With r²SCAN, we obtain for an orthorhombic Pd4Sb3Sn(100) slab (Imm2) a surface energy of 0.88 J/m2.
With r²SCAN, we obtain for a monoclinic ClMoO4Tm(31-1) slab (C2/m) a surface energy of 0.47 J/m2.
Calculations on an orthorhombic Al4Se3(011) slab (Pnnm) with r2SCAN+rVV10 yield a surface energy of 0.32 J/m2.
With r²SCAN, we obtain for a paraelectric strontium bismuth niobate(101) slab (remark: perhaps lowered by a distortion) a surface energy of 0.91 J/m2.
With r2SCAN+rVV10, we obtain for an orthorhombic BeCsDyTe3(010) slab (Cmcm) a surface energy of 0.30 J/m2.
With r²SCAN, we obtain for a monoclinic Lu2O4(201) slab (C2/m) a surface energy of 1.17 J/m2.
Calculations on an orthorhombic K2SnTe2(150) slab (Cmc21) with r2SCAN+rVV10 (remark: perhaps lowered by a distortion) yield a surface energy of 0.30 J/m2.
With r²SCAN, we obtain for an orthorhombic As2K2Pt(130) slab (Cmcm) (remark: may be polar) a surface energy of 0.39 J/m2.
With r²SCAN, we obtain for an orthorhombic Al2B2Mn3(131) slab (Cmmm) a surface energy of 1.95 J/m2.
Calculations on a tetragonal CdS4SnTl2(100) slab (I-42m) with r2SCAN+rVV10 yield a surface energy of 0.35 J/m2.
With r²SCAN, we obtain for the (110) surface of Co2MnSn (Fm-3m) a surface energy of 1.75 J/m2.
With r²SCAN, we obtain for the (111) surface of Zr6ON2 (Pnnm) a surface energy of 2.01 J/m2.